First-principles data

According to r2SCAN, NaLiCuF6 (space group P312) has a net moment of 0.11 μB per atom. At the HSE06 level, copper iron tin sulphide (space group P-42m) shows a net moment of 0.50 μB per atom.